Calculated properties

DFT-PBEsol gives the (001) surface plane of ScLiTe4 (No. 14) (13.9 Å thick film) a surface energy of 0.33 J/m².

DFT-PBE gives the (11-20) surface plane of rhombohedral germanium monotelluride (10.4 Å thick film) (remark: doubtful: it includes the strain energy of another functional's geometry) a surface energy of 0.25 J/m².

DFT-PBE predicts that the (11-20) surface plane of Pb3C2Ge (No. 156) (6.0 Å thick film) has a surface energy of -0.24 J/m².

WC gives the (10-10) surface plane of CuAl (No. 166) (7.1 Å thick film) (remark: doubtful: it includes the strain energy of another functional's geometry) a surface energy of 1.08 J/m².